Computed values

Q: What does HSE06 give for wurtzite AlN with Lu on 4.17% of the cation sites (stress-free, one quasi-random Al46Lu2N48 cell)?
A: The open-circuit LA velocity along c, v_L^D is 10.19 km s⁻¹.

Task: estimate the HSE06 result for indium-doped wurtzite GaN (33.3% of cation sites) (zero pressure, one Ga₃₂In₁₆N₄₈ SQS) (remark: not checked against measurements).
Answer: open-circuit LA velocity along c, v_L^D 7.23 km s⁻¹